At the r2SCAN+D3(BJ) level, BiAs3S6 (space group Pmc2_1) (remark: doubtful: the cell and its end members may not have kept one structure) shows an energy of mixing from As2S3 and Bi2S3 in the Pnma structure of 25.90 meV/atom.